GaIn₂Co₂Sc₅ (#127) / r2SCAN / main component Vzz of the EFG tensor at Co: 5.74 ×10²¹ V/m² / quadrupole asymmetry parameter for cobalt: 0.37 / magnitude of the Co quadrupole coupling constant: 58.3 MHz / highest-frequency Co NQR line: 12.3 MHz / main component Vzz of the EFG tensor at In: -6.10 ×10²¹ V/m² / quadrupole asymmetry parameter for indium: 0.32
YMgPt2 (P4/mmm) / r2SCAN / (ρλ)_max (worst transport axis): 13.8 ×10⁻¹⁶ Ω m²